{"compound": "Sr5Al2Sb6", "space_group": "Pbam", "method": "r²SCAN+rVV10", "modulus of rigidity (G) [GPa]": 27, "E-modulus [GPa]": 66, "measured": "Sr5Al2Sb6 (Pnma): shear modulus 18.9 GPa (speed of sound)"}
{"compound": "Hf3Nb2Si3", "space_group": "P63/mcm", "method": "r2SCAN", "modulus of rigidity (G) [GPa]": 91, "E-modulus [GPa]": 231}
{"compound": "Ni3Ru2Al6", "space_group": "I4/mmm", "method": "r2SCAN", "modulus of rigidity (G) [GPa]": 108, "E-modulus [GPa]": 271}
{"compound": "CoTiSbO6", "space_group": "Cmm2", "method": "r²SCAN+U", "modulus of rigidity (G) [GPa]": 124, "E-modulus [GPa]": 315}
{"compound": "Ra2Hf6N9", "space_group": "P-31m", "method": "r2SCAN", "modulus of rigidity (G) [GPa]": 88, "E-modulus [GPa]": 221}
{"compound": "Rb2CuNbOTe3", "space_group": "P21/c", "method": "r2SCAN", "modulus of rigidity (G) [GPa]": 8, "E-modulus [GPa]": 20}
{"compound": "Cs2MgI2Cl2", "space_group": "I4/mmm", "method": "r2SCAN", "modulus of rigidity (G) [GPa]": 7, "E-modulus [GPa]": 18}
{"compound": "MgAl2GeP4", "space_group": "I-4", "method": "r2SCAN", "modulus of rigidity (G) [GPa]": 43, "E-modulus [GPa]": 110}
{"compound": "NbFeRuAl", "space_group": "F-43m", "method": "r2SCAN", "modulus of rigidity (G) [GPa]": 135, "E-modulus [GPa]": 341}
{"compound": "Rb8FeSb7S16", "space_group": "C2", "method": "r²SCAN+rVV10", "modulus of rigidity (G) [GPa]": 6, "E-modulus [GPa]": 16}
{"compound": "LaBiW2O9", "space_group": "C2/c", "method": "r2SCAN", "modulus of rigidity (G) [GPa]": 20, "E-modulus [GPa]": 50}
{"compound": "Hf2Zr3TaC3N3", "space_group": "P2/m", "method": "PBEsol", "modulus of rigidity (G) [GPa]": 190, "E-modulus [GPa]": 463}
{"compound": "InSbO4", "space_group": "P2/c", "method": "r2SCAN", "modulus of rigidity (G) [GPa]": 79, "E-modulus [GPa]": 207}
{"compound": "Li13Zn11N12", "space_group": "P3m1", "method": "r2SCAN", "modulus of rigidity (G) [GPa]": 90, "E-modulus [GPa]": 218}
{"compound": "RuAl2", "space_group": "Fddd", "method": "r2SCAN", "modulus of rigidity (G) [GPa]": 115, "E-modulus [GPa]": 286}
{"compound": "Mg13TeS12", "space_group": "C2/m", "method": "r2SCAN", "modulus of rigidity (G) [GPa]": 51, "E-modulus [GPa]": 124}
{"compound": "V2O5", "space_group": "P4/n", "method": "r²SCAN+U", "modulus of rigidity (G) [GPa]": 31, "E-modulus [GPa]": 69}
{"compound": "Ti8CN2", "space_group": "C2/m", "method": "r2SCAN", "modulus of rigidity (G) [GPa]": 96, "E-modulus [GPa]": 241}
{"compound": "ordered MgBe3Te1.5Se2.5", "space_group": "P1", "method": "r²SCAN+rVV10", "modulus of rigidity (G) [GPa]": 33, "E-modulus [GPa]": 85}
{"compound": "MgTe", "space_group": "Pa-3", "method": "r²SCAN+rVV10", "modulus of rigidity (G) [GPa]": 17, "E-modulus [GPa]": 43}
{"compound": "CsIn2SbTe2", "space_group": "P-4m2", "method": "r²SCAN+rVV10", "modulus of rigidity (G) [GPa]": 15, "E-modulus [GPa]": 38}
{"compound": "YHf2Au7", "space_group": "P4/nmm", "method": "r2SCAN", "modulus of rigidity (G) [GPa]": 49, "E-modulus [GPa]": 132}
{"compound": "LiPt2Al", "space_group": "P4/mmm", "method": "r2SCAN", "modulus of rigidity (G) [GPa]": 76, "E-modulus [GPa]": 198}
{"compound": "Ru2ZnSn", "space_group": "Fm-3m", "method": "r²SCAN+rVV10", "modulus of rigidity (G) [GPa]": 92, "E-modulus [GPa]": 240}